First-principles data

According to GGA-PBEsol, Va(W)^× in tetragonal tungsten hemiboride (I4/mcm) (supercell size: 24 atoms, chemical potential limit: W-rich) has an E_form of 2.85 eV.